When tetragonal Ti3TaCN3 (P4/mmm) is calculated with WC (remark: doubtful: it includes the strain energy of another functional's geometry), the enthalpy of formation is -1.74 eV/atom.
When monoclinic GePtO4 (P2/m) is calculated with MACE-MPA-0 (machine-learned potential) (remark: doubtful), the enthalpy of formation is -1.14 eV/atom.
We ran r2SCAN on cubic ScPtCoIn (F-43m) and found that its enthalpy of formation is -0.71 eV/atom.
We ran PBEsol on trigonal ordered PdTe0.75Se1.25 (P3m1) and found that its enthalpy of formation is -0.35 eV/atom.
We ran PET-OMAD-S (machine-learned potential) on Rb2MgGeTe4 (I-42m) and found that its enthalpy of formation is -0.68 eV/atom.
When rhombohedral ordered In0.5Ga0.5Se (R-3m) is calculated with r2SCAN, the enthalpy of formation is -0.47 eV/atom.
When monoclinic ordered InP0.625Sb0.375 (Pm) is calculated with PET-OMAD-S (machine-learned potential), the enthalpy of formation is -0.12 eV/atom.
When tetragonal BaSr2La (P4/mmm) is calculated with r2SCAN, the enthalpy of formation is 0.11 eV/atom.